Calculated properties

* alpha-cristobalite SiO2 (101) surface carrying 4.9 × 10¹⁴ single silanols/cm², band of the antisymmetric N-C stretch of CH3 bonded to N (mixed with the rock of CH3 bonded to N; the 3rd highest in wavenumber of 3 such; one mode per cell) at the reacting site after the step Hf-O-H* + SiH(NMe2)3 → Hf-O-SiH(NMe2)2* + HNMe2 (earlier: HfCl4 binds at O-H and loses Cl as HCl, then H2O replaces the grafted group's Cl with OH, releasing HCl (three times)), in-plane cell area of 1.6 nm²: DFT-PBEsol (remark: such values missed their lab check in r2SCAN+rVV10; the product may have lower forms) ω_harm 1035 1/cm